DFT results

Compound; Symmetry; System; Functional; Result
Zr3Au2Cd; P4/mmm; -; r2SCAN; "density of states within about 0.2 eV of the Fermi level 0.984 states/eV per atom; Drude plasma energy (mean over directions) 5.855 eV; Drude plasma energy (in the basal plane) 6.356 eV; Drude plasma energy (along c) 4.696 eV; resistivity times mean free path, ρλ (mean over directions) 7.958 10⁻¹⁶ Ω m²; resistivity times mean free path, ρλ (in the basal plane) 6.657 10⁻¹⁶ Ω m²"
Mg6Bi2N; Fm-3m; -; r2SCAN+SOC; density of states within about 0.2 eV of the Fermi level 0.347 states/eV per atom
tin iron germanide SnFe3Ge2; P6/mmm; -1.5% uniaxial strain along [11-20]; PBEsol; "density of states within about 0.2 eV of the Fermi level 1.034 states/eV per atom; spin polarisation near the Fermi level -65.74 %; largest spin moment on one atom 1.277 μB; energy relative to the unstrained cell 1.956 meV/atom; uniaxial stress, positive in tension -2.922 GPa"
Hf2GeN; P6_3/mmc; -1.2% biaxial strain in the (0001) plane; WC; density of states within about 0.2 eV of the Fermi level 0.344 states/eV per atom
ordered Ba0.5Ca0.5N2; C2; -3% biaxial strain in the (001) plane; r2SCAN; "density of states within about 0.2 eV of the Fermi level 0.454 states/eV per atom; energy relative to the unstrained cell 8.600 meV/atom; mean in-plane stress, positive in tension -2.963 GPa"
Ca4Pt intermetallic; P2/m; -; HSE06; density of states within about 0.2 eV of the Fermi level 0.534 states/eV per atom
ZrSi2CGe2; Imm2; -; v2-sregTM; density of states within about 0.2 eV of the Fermi level 0.321 states/eV per atom
Zr4RuCu; Cmmm; -; HISS; density of states within about 0.2 eV of the Fermi level 0.492 states/eV per atom